First-principles data

We ran HSE06 ΔSCF on r²SCAN+rVV10 geometries on a surface Ge atom (bonded to H and 2 Ge, and to Mo of the adsorbate; 0.1 Å above the adsorbate-free surface's top heavy atom) beside reacted MoO2Cl2 (inserted into a surface Ge-Ge bond) on hydrogen-passivated Ge(100)-2×1 surface with a single H on every dimer atom (adsorbed at an areal density of 0.78/nm²) (remark: its lab check passed, but had no case like this; a 3p hole stands in for the 3d one; other products may be lower) and found that its core-level Ge 3d5/2 binding energy (from the vacuum level of the adsorbate-free surface, calibrated to one measured line) is 33.72 eV and its core-level Ge 3d5/2 binding-energy shift (relative to the substrate's own line) is 0.02 eV.